HSE06 gives a Hf–H defect pair (Hf(Y)–H(i)) in bixbyite yttria (charge +1, spin 1/2, on the Y site with 6 O at a mean 2.28 Å, about C1 symmetry, nucleus: Y with 6 O at 2.26 to 2.33 Å and 1 H at 2.41 Å, 2.41 Å from the atom with the most spin) (remark: this charge is never the stable one; the isotropic part lacks core polarization) an A_iso(⁸⁹Y) of 8.86 MHz and an axial component b of the ⁸⁹Y hyperfine tensor (where A∥ = a + 2b) of -0.18 MHz.